Simulation summary

With r2SCAN+rVV10, we obtain for AgCuGa2Te2Se2 [C2] an electron effective mass m* of 0.09 m_0.
Calculations on Rh5Ir4 [I4/mmm] with r²SCAN yield an elastic shear modulus of 196 GPa, a Young modulus of 489 GPa, a Poisson ratio (ν) of 0.25, a crystallographic density D_x of 17 g/cm³, a hydrostatic bulk modulus of 324 GPa and a universal elastic anisotropy (A_U) of 0.19.
With HSE06, we obtain for Ba2AuN [R-3m] a calculated smallest valence-to-conduction band separation at the same k-point of 1.10 eV, a calculated band-gap energy (incl. SOC) of 0.95 eV and a calculated min. direct gap (incl. SOC) of 1.01 eV.
With r2SCAN with spin–orbit coupling, we obtain for Ba2TiO3(TeO3) [R3] a valence-band spin splitting of 0.00 meV, a conduction band spin-splitting energy of 18 meV and a linear spin-splitting coefficient of the conduction band of 0.20 eV Å.
With r²SCAN, we obtain for RbFeNbSe3 [P2_1/m] a density of states effective mass for electrons of 1.8 m_0, an effective conduction band density of states (300 K) of 5.9e+19 cm^-3, a ΔE to next CB (same spin) of 0.08 eV, a valence-band hole effective mass of 1.0 m_0, a DOS effective mass m*_DOS (holes) of 2.3 m_0 and an effective density of states in the valence band at 300 K of 8.5e+19 cm^-3.
With r²SCAN, we obtain for La2ScZrO [P4/mmm] a magnitude of e²qQ/h at the Sc site of 43.8 MHz, a position of the highest-frequency peak in the scandium NQR spectrum of 9.39 MHz, a principal component of the electric field gradient at the zirconium site of 5.53 ×10²¹ V/m², a zirconium electric field gradient (EFG) asymmetry parameter of 0.00, a magnitude of e²qQ/h at the Zr site of 23.5 MHz and a position of the highest-frequency peak in the zirconium NQR spectrum of 7.06 MHz.
Calculations on AuRh(SO4)2 [C2/m] with r²SCAN yield a hydrostatic bulk modulus of 31.1 GPa.
Calculations on K2Er4Cu4S9 [C2/m] with HSE06 (remark: 4f levels left out) yield a calculated smallest valence-to-conduction band separation at the same k-point of 2.07 eV.
With r²SCAN, we obtain for Zr18Co5Sn4 [Pm] a formation energy from the elements of -0.33 eV/atom.
With r²SCAN, we obtain for Nb7As4 [C2/m] a Nb 4d contribution to N(E_F) in states per eV per Nb atom of 0.75, an As 4s contribution to N(E_F) in states per eV per As atom of 0.013 and an As 4p contribution to N(E_F) in states per eV per As atom of 0.084.
With r²SCAN, we obtain for NiRhP [P4/nmm] a C_abs/V of a small sphere in water (400–700 nm) of 12 μm²/μm³ and a C_abs/V of a small sphere in water (700–1350 nm) of 3.3 μm²/μm³.
With r²SCAN, we obtain for LaIrPd2Al4 [R-3m] a principal component of the electric field gradient at the lanthanum site of 4.70 ×10²¹ V/m², a lanthanum electric field gradient (EFG) asymmetry parameter of 0.00, a magnitude of e²qQ/h at the La site of 23.4 MHz, a position of the highest-frequency peak in the lanthanum NQR spectrum of 5.01 MHz, a principal component of the electric field gradient at the palladium site of -2.88 ×10²¹ V/m² and a palladium electric field gradient (EFG) asymmetry parameter of 0.00.